polar orthorhombic (Pca21) Hf0.5Zr0.5O2 with Gd on 6.25% of the cation sites and compensating vacancies on 1.56% of the O sites, (001) film at 0% biaxial strain, one quasi-random Hf15Zr15Gd2O63 cell, uniform polarization reversal with the polar and spacer layers swapping roles | r2SCAN+rVV10 | mean travel of the anions relative to the cations: 0.533 Å | effective charge of an anion over its travel: -1.96 e
wurtzite GaN with Yb on 4.17% of the cation sites, stress-free, one quasi-random Ga46Yb2N48 cell, uniform polarization reversal through the layered hexagonal structure | r2SCAN+rVV10 | mean travel of the anions relative to the cations: 1.273 Å | effective charge of an anion over its travel: -2.97 e
Sn-doped polar orthorhombic ZrO2 (Pca2₁) with Sn on 25% of cation sites, stress-free, one quasi-random Zr24Sn8O64 cell, uniform polarization reversal with oxygen crossing the cation planes, through Pbcm | r2SCAN+rVV10 | mean travel of the anions relative to the cations: 0.838 Å | effective charge of an anion over its travel: -2.05 e
polar orthorhombic (Pca21) ZrO2 with Y on 6.25% of the cation sites and compensating vacancies on 1.56% of the O sites, (111) film at -2% biaxial strain, one quasi-random Zr30Y2O63 cell, uniform polarization reversal with oxygen crossing the cation planes, through Pbcm | r2SCAN+rVV10 | mean travel of the anions relative to the cations: 0.697 Å | effective charge of an anion over its travel: -2.01 e
cation-codoped polar orthorhombic HfO2 containing La (6.25% of cation sites) and Mo (3.12% of cation sites), stress-free, one quasi-random Hf29La2MoO64 cell, uniform polarization reversal with the polar and spacer layers swapping roles | r2SCAN+rVV10 | mean travel of the anions relative to the cations: 0.565 Å | effective charge of an anion over its travel: -1.96 e
wurtzite Al0.67Sc0.33N with La on 16.7% of the cation sites, (0001) film at +3% biaxial strain, one quasi-random Al24Sc16La8N48 cell, uniform polarization reversal through the layered hexagonal structure | r2SCAN+rVV10 | mean travel of the anions relative to the cations: 0.828 Å | effective charge of an anion over its travel: -3.11 e
polar orthorhombic (Pca21) HfO2 with Mg on 3.12% of the cation sites and compensating vacancies on 1.56% of the O sites, (111) film at -1% biaxial strain, one quasi-random Hf31MgO63 cell, uniform polarization reversal through the tetragonal structure | r2SCAN+rVV10 | mean travel of the anions relative to the cations: 0.553 Å | effective charge of an anion over its travel: -1.95 e
oxygen-deficient ferroelectric o-phase HfO2 (Pca2_1), uncompensated, O-site vacancy fraction 1.56%, (111) film at +2% biaxial strain, Hf32O63 cell, uniform polarization reversal with the polar and spacer layers swapping roles | r2SCAN+rVV10 | mean travel of the anions relative to the cations: 0.537 Å | effective charge of an anion over its travel: -1.96 e